Simulation summary

compound  system  method  remark  result
hydroxylated monoclinic HfO2(-111), with 2.3 terminal OH and 2.3 bridging OH per nm², after adding 3.1 HF per nm²  one impact of a neutral 25 eV Ar atom, perpendicular incidence, target point 0.1 Å from the highest Hf, line 0.69 Å from F lying 0.3 Å above the top and 0.10 Å from Hf lying 1.6 Å below the top, substrate at 0 K  r²SCAN molecular dynamics  not checked against measurements; one trajectory, not a mean  number of ruptured slab bonds left unhealed between the remaining atoms after relaxation 1; new-bond count of the slab between retained atoms, after relaxing 1
pristine Ru(0001)  one impact of a neutral 25 eV Cl atom, normal incidence, impact parameter 0.77 Å to a topmost Ru and 1.30 Å to a second Ru 2.0 Å below the top, T = 0 K  r²SCAN molecular dynamics  not checked against measurements; one trajectory, not a mean  residual broken-bond count in the slab 0.00
HF-treated α-cristobalite SiO2(101), 4.9 single silanols and 2.5 added HF per nm²  one impact of a neutral 25 eV Ar atom, perpendicular incidence, target point 0.1 Å from the highest Si, line 0.65 Å from F lying 0.4 Å above the top and 0.10 Å from Si lying 1.1 Å below the top, substrate at 0 K  r²SCAN molecular dynamics  not checked against measurements; a longer run might end differently; one trajectory, not a mean  number of ruptured slab bonds left unhealed between the remaining atoms after relaxation 5; new-bond count of the slab between retained atoms, after relaxing 6